Computed values

Within r²SCAN on PBEsol geometries, antisite disorder in OsSi (space group Pm-3m) (long-range order parameter 0.75, where 1 is ordered and 0 random) (remark: run without spin, though such a defect may be magnetic; the lattice partly rebuilt itself on relaxing) is found to have a density of states at the Fermi level of 0.23 states/(eV atom) and an energy above the perfect crystal of 0.230 eV/atom.

Within DFT (PBEsol), a freestanding 3.02-nm-thick (111)-oriented thin film of CoAl (cobalt aluminide) (space group Pm-3m, no. 221) (37 atomic layers, both faces Al-terminated) is found to have a density of states at the Fermi level of 0.374 states/(eV atom).

Within DFT (PBEsol), disorder due to antisite defects in Al2Lu (space group Fd-3m, no. 227) (long-range order parameter 0.76, where 1 is ordered and 0 random) is found to have a density of states at the Fermi level of 0.55 states/(eV atom) and an energy above the perfect crystal of 0.146 eV/atom.

A free-standing 0.23 nm thick (111) film of Al (space group Fm-3m) (1 atomic layer) was studied in DFT (r2SCAN), where its density of states at the Fermi level equals 0.582 states/(eV atom).

Within LDA on PBEsol geometries, randomly placed interstitial O atoms in Ti (space group P63/mmc) (12.0 per 100 lattice sites) is found to have a density of states at the Fermi level of 0.86 states/(eV atom).

Randomly placed Al atoms on Ir sites in Ir (space group Fm-3m) (2.9 per 100 lattice sites) was studied in DFT (PBEsol), where its density of states at the Fermi level equals 0.88 states/(eV atom).

Random substitution of silicon by titanium in TiSi2 (titanium disilicide) (space group Cmcm, no. 63) (3.0 per 100 lattice sites, or 5% of the Si sites) was studied in DFT (PBEsol), where its density of states at the Fermi level equals 0.33 states/(eV atom).

Vacancies created by randomly removing Hf atoms in HfSi (hafnium monosilicide) (space group Pnma, no. 62) (6.2 per 100 lattice sites, or 12% of the Hf sites) was studied in LDA on PBEsol geometries, where its density of states at the Fermi level equals 0.41 states/(eV atom).

Within LDA on PBEsol geometries, random substitution of tantalum by phosphorus in Ta (tantalum) (space group Im-3m, no. 229) (12.0 per 100 lattice sites) (remark: the lattice partly rebuilt itself on relaxing) is found to have a density of states at the Fermi level of 0.86 states/(eV atom).

Within LDA on PBEsol geometries, random substitution of ruthenium by copper in RuAl (ruthenium aluminide) (space group Pm-3m, no. 221) (6.1 per 100 lattice sites, or 12% of the Ru sites) is found to have a density of states at the Fermi level of 0.64 states/(eV atom).

Within DFT (PBEsol), random substitution of nickel by silicon in NiSi2 (nickel disilicide) (space group Fm-3m, no. 225) (12.1 per 100 lattice sites, or 36% of the Ni sites) (remark: the lattice partly rebuilt itself on relaxing; a cell changed shape, which a film might not allow) is found to have a density of states at the Fermi level of 0.31 states/(eV atom).

Within LDA on PBEsol geometries, a-Sc20Al80 (melt-quenched) (remark: a learned potential made the glass) is found to have a density of states at the Fermi level of 0.51 states/(eV atom).

Within DFT (r2SCAN), a free-standing 0.8 nm diameter [110] nanowire of IrAl (space group Pm-3m) (16 atoms per repeat, as Al8Ir8) is found to have a density of states at the Fermi level of 0.339 states/(eV atom).

A freestanding 0.75-nm-thick (101)-oriented thin film of Mo2N (dimolybdenum nitride) (space group I4_1/amd, no. 141) (12 atomic layers, both faces Mo-terminated and cut 0.94 Å above the next Mo/N layer) was studied in DFT (r2SCAN), where its density of states at the Fermi level equals 0.704 states/(eV atom).

A freestanding 0.46-nm-thick (100)-oriented thin film of ZrN (zirconium nitride) (space group Fm-3m, no. 225) (2 atomic layers) was studied in RPBE on rescaled r²SCAN geometries, where its density of states at the Fermi level equals 0.518 states/(eV atom).

Within PBEsol + non-self-consistent spin-orbit coupling on rescaled r²SCAN geometries, a freestanding 1.12-nm-thick (10-10)-oriented thin film of MoP (molybdenum phosphide) (space group P-6m2, no. 187) (8 atomic layers, unlike faces with the top one P-terminated, with 9.7 Cl atoms/nm² adsorbed in an ordered layer on the top face) is found to have a density of states at the Fermi level (per atom of the conductor) of 0.540 states/(eV atom).

Within LDA on PBEsol geometries, vacancies created by randomly removing Cu atoms in CuAl2 (copper dialuminide) (space group I4/mcm, no. 140) (11.9 per 100 lattice sites, or 36% of the Cu sites) (remark: a cell changed shape, which a film might not allow) is found to have a density of states at the Fermi level of 0.40 states/(eV atom).

A freestanding 0.48-nm-thick (111)-oriented thin film of Au (gold) (space group Fm-3m, no. 225) (2 atomic layers) was studied in DFT (r2SCAN), where its density of states at the Fermi level equals 0.297 states/(eV atom).

A freestanding 0.73-nm-thick (110)-oriented thin film of Ag (silver) (space group Fm-3m, no. 225) (5 atomic layers) was studied in RPBE on rescaled r²SCAN geometries, where its density of states at the Fermi level equals 0.287 states/(eV atom).

A freestanding nanowire (growth direction [0001], diameter 0.87 nm) of WC (tungsten carbide) (space group P-6m2, no. 187) (16 atoms per repeat, as W8C8) was studied in RPBE on rescaled r²SCAN geometries, where its density of states at the Fermi level equals 0.614 states/(eV atom).

A freestanding 0.24-nm-thick (100)-oriented thin film of PtAl (space group P2_13, no. 198) (2 atomic layers, both faces Al/Pt-terminated and cut 0.92 Å above the next Al/Pt layer) was studied in DFT (r2SCAN), where its density of states at the Fermi level equals 0.429 states/(eV atom).

Within DFT (PBEsol), a-RhSi (melt-quenched) (remark: not fully relaxed; a learned potential made the glass) is found to have a density of states at the Fermi level of 0.33 states/(eV atom) and an energy above the Pnma crystal of 0.222 eV/atom.

A freestanding 1.14-nm-thick (001)-oriented thin film of TaP (tantalum phosphide) (space group I4_1md, no. 109) (8 atomic layers, unlike faces with the top one Ta-terminated) was studied in DFT (r2SCAN) (remark: magnetic here, unlike the bulk, perhaps spuriously; functionals differ widely on its moments), where its density of states at the Fermi level equals 0.373 states/(eV atom).

Random substitution of nitrogen by oxygen in TaN (tantalum nitride) (space group Fm-3m, no. 225) (12.0 per 100 lattice sites, or 24% of the N sites) was studied in DFT (PBEsol) (remark: the perfect host distorts too; the lattice partly rebuilt itself on relaxing; a cell changed shape, which a film might not allow), where its density of states at the Fermi level equals 0.28 states/(eV atom).